amorphous InGaZnO4 cooled from the melt at 270 K/ps, O atom (bonded to 2 In, 1 Ga and 1 Zn at 1.87 to 2.30 Å), quenched structure 4, no defects
functional: HSE06 on r²SCAN geometries
remark: such values missed their lab check; a learned potential made the glass; the sign means little, as η is near 1
quadrupole coupling C_Q of ¹⁷O: 1.07 MHz